At the r2SCAN+rVV10 level, a (0001)-oriented surface of Sc2Ta2W3Re2 (space group P-3m1) shows a work function of 2.99 eV.